DFT results

Crystal & Symmetry & experimental value & Method & Remark & Enthalpy of formation [eV per atom] \\
\hline
NbS4Y & C2/c & - & r²SCAN & - & -1.6 \\
BaK2O2 & P-3m1 & - & PBEsol & - & -1.6 \\
Ba3La4O9 & R3 & - & LDA & doubtful: it includes the strain energy of another functional's geometry & -3.3 \\
B4V3Zr & Pmm2 & - & GAM & doubtful: it includes the strain energy of another functional's geometry & -0.8 \\
Al2As2Ga3N3 & R3m & - & HSE06 & - & -0.4 \\
AgNaS & Cmme & - & MACE-MPA-0 (machine-learned potential) & - & -0.6 \\
BeNaP & P63/mmc & - & RPA@r2SCAN & - & -0.6 \\
VClBr3 & Pmn21 & - & r2SCAN+D3(BJ) & - & -1.2 \\
Ga2SSe2 & Cm & - & r2SCAN+D3(BJ) & - & -0.7 \\
BBrCa2N2 & R-3m & - & MS-B86bl & - & -1.4 \\
CN4Na4Si & C2/m & - & r2SCAN+D4 & doubtful: it includes the strain energy of another functional's geometry & -0.4 \\
Hg3PtSn8 & Pm-3m & - & r2SCAN+SOC & - & 0.1 \\
Ga4NP3 & Amm2 & - & PBEsol & - & -0.3 \\
BaCuScTe3 & P21/m & - & TM & doubtful: it includes the strain energy of another functional's geometry & -1.2 \\
AlIr2Mo & P4/mmm & - & PBEsol & - & -0.6 \\
BaMg2O3 & Immm & - & revTPSS & doubtful: it includes the strain energy of another functional's geometry & -2.7 \\
Nb2Se6Sn & P-3m1 & - & r2SCAN+D3(BJ) & - & -0.7 \\
Al4N3P & Pm-3m & - & r²SCAN & - & -0.6 \\
OsPTa & P-62m & - & PET-MAD-S 1.6 (machine-learned potential) & - & -0.6 \\
Cl4K2Pt & P4/mmm & formation enthalpy = -254.7 kcal/mol (298 K) & PBEsol & - & -1.4 \\
Sr2IrAuC & P4/mmm & - & PBEsol & - & -0.3 \\
GeO6Zr2 & Cm & - & r²SCAN & - & -2.9 \\
Tl2SCl6 & Fm-3m & - & r²SCAN & - & -0.7 \\
At3BrN4Sn4 & Fmm2 & - & r2SCAN+D3(BJ) & - & -0.1 \\